DFT results

Task: estimate the r2SCAN meta-GGA result for a Zn atom (bonded to 4 O; 3.22 Å from the defect) at an O vacancy holding one H (charge +1; as H on metal; the missing O was bonded to 2 In and 2 Zn; nearest metals In at 1.9 Å, Zn at 2.5 Å, In at 2.6 Å, Zn at 3.0 Å and Zn at 3.4 Å) in amorphous In-Ga-Zn oxide (In:Ga:Zn = 1:1:2) (remark: not checked against measurements; a learned potential made the glass; without the cell's charged background, about 0.2 eV higher per unit of positive charge; with the core hole its sign may differ).
Answer: initial-state Zn 1s binding energy relative to the average for zinc in the defect-free film -0.26 eV and initial-state contribution to the Zn 1s binding energy shift, referenced to the same atom with no defect present -0.19 eV

Task: estimate the transition-state theory on optB88-vdW//r²SCAN+rVV10 result for Mo(C6H6)2 adsorbed on a full inhibitor layer of bis(dimethylamino)dimethylsilane (bound by SiMe2(NMe2)2 → SiC6H17N2* + ½ H2; 2.0 per nm²) on clean Mo(110) surface (10 Pa gas pressure, 1.54 nm² cell) (remark: not checked against measurements; a structure isn't fully relaxed; with estimated vibrations).
Answer: log10 θ<sub>eq</sub> of the intact molecule at 250 °C, neglecting reactions -5.6

Task: estimate the LC-ωPBE-D3(BJ)/SMD//B3LYP-D4 result for the aqueous cleavage of the Si-N bond of Si(NH2)3-NH2 (a cluster model of silicon nitride) by water (helped by acetic acid) (with 3 extra explicit water molecules and 1 M etchant, via an associative route) (remark: this method missed its lab check; the change with temperature is unreliable; ωB97M-V's Si-N barriers are far below those from measured etch rates).
Answer: log10 k (Eyring, per bond, k in s⁻¹, 80 °C, 1 M etchant) 6.5

Task: estimate the r²SCAN+rVV10 result for the reaction BH3(g) + Cl* → BH2* + HCl(g) (exchange with a surface group; the two bonds swap partners) at a surface Si atom on (001)-oriented silicon with a chemisorbed chlorine adlayer (2×1 reconstruction) (cell area 2.36 nm²).
Answer: TS bond length of the new B-Si bond 2.18 angstrom, TS bond length of the new H-Cl bond 1.71 angstrom, TS bond length of the scissile B-H bond 1.52 angstrom, TS bond length of the scissile Si-Cl bond 2.87 angstrom and lower bound on the imaginary frequency of the transition state 880 1/cm

Q: What does HSE06 on r²SCAN+rVV10 geometries give for antipolar orthorhombic (Pbca) Hf0.5Zr0.5O2 with Gd on 6.25% of the cation sites and compensating vacancies on 1.56% of the O sites (clamped to the polar phase's (001) plane at +1% biaxial strain, in its own lowest orientation, one quasi-random Hf15Zr15Gd2O63 cell) (remark: not checked against measurements; 4f levels left out)?
A: The E<sub>HOMO</sub> − E<sub>HOMO</sub>(polar Pca2_1 film), anion-aligned is -0.09 eV and the E<sub>CBM</sub> − E<sub>CBM</sub>(polar Pca21 film), aligned at the anions is 0.10 eV.

Task: estimate the HSE06 (relaxed in HSE06) result for F on O's site in amorphous InGaZnO4 of low density (5.24 g/cm³) (at an O site originally bonded to Ga at 1.81 Å, Ga at 1.86 Å, Zn at 2.00 Å) (remark: a learned potential made the glass; not checked against measurements; one site in one model).
Answer: (+1/−1) thermodynamic transition level below the conduction band edge -0.53 eV

Task: estimate the r²SCAN ΔSCF on r²SCAN+rVV10 geometries result for a surface O atom (bonded to H and Hf, and to Ga of the adsorbate; accepting an H bond from O; 0.1 Å above the adsorbate-free surface's top heavy atom) beside intact adsorbed GaMe3 on hydroxylated monoclinic HfO2(-111), with 2.3 terminal OH and 2.3 bridging OH per nm² (coverage 0.76 per nm²) (remark: its lab check passed, but had no case like this).
Answer: O 1s BE (vs. E<sub>vac</sub> of the adsorbate-free surface, one-point calibration to experiment) 536.68 eV, XPS chemical shift of O 1s from the substrate component 1.48 eV, initial-state contribution to the O 1s core-level shift relative to the substrate peak 0.54 eV and final-state term of ΔE<sub>B</sub>(O 1s) relative to the substrate peak 0.94 eV

Q: What does PBE0-D3(BJ)//ωB97X-D3(BJ) give for the gas-phase dissociation MoO2(NEt2) → MoO(NEt2) + O (remark: not checked against measurements)?
A: The bond dissociation energy D_0 is 6.41 eV.

Q: What does r²SCAN+rVV10 give for the band of the torsion of OH bonded to Si (the lower in wavenumber of 2 such; one mode per cell) at the reacting site after the step O-H* + HfCl4 → O-HfCl3* + HCl on OH-terminated amorphous SiO<sub>2</sub> (4.1 OH nm⁻²) (1.5 nm² surface cell) (remark: such values missed their lab check in r2SCAN+rVV10; one small patch, and a learned potential made the glass; the product may have lower forms; less sure, as it couples to atoms that were held)?
A: The harmonic vibrational frequency is 454 1/cm and the harmonic frequency with H replaced by D is 341 1/cm.

Task: estimate the RPBE//r²SCAN+rVV10 result for the reaction GeH4(g) → GeH3* + H* (dissociative adsorption) at neighbouring atoms of two dimers in one row (bare Ge and bare Ge) on clean Si(001)-2×1 (2.36 nm² cell) (remark: not checked against measurements).
Answer: precursor-state adsorption energy before reaction (negative = bound) 0.07 eV

Task: estimate the HSE06 (partly with r²SCAN force constants) + T-matrix and Boltzmann transport result for copper substituting for carbon (CuC) in 4H-SiC (P6<sub>3</sub>mc) (polytype 4H, quasicubic carbon site, charge-neutral with 3 unpaired electrons, averaged over crystal directions) (remark: the same calculation in r2SCAN missed its lab check; leaves out scattering by the defect's spin or reorientation; rough, as it's largely extrapolated to long waves; from a small supercell, whose images affect the defect strongly).
Answer: lattice part of the thermal conductivity at room temperature with 1 × 10²¹ defects per cm³ 65.1 W/m-K

Task: estimate the r2SCAN meta-GGA result for Ga on Hf's site in HfZrO4 (Pc) (net spin 2 μB at charge +1 and 1 μB at charge 0, in a metastable form at charge 0) (remark: the same atoms are lower as another defect; one charge would lose its carrier to a band).
Answer: mass-weighted structural difference ΔQ = (Σ m<sub>i</sub> ΔR_i²)^½ between charge states +1 and 0 3.22 amu^½ Å and max. atomic displacement, +1/0 0.39 angstrom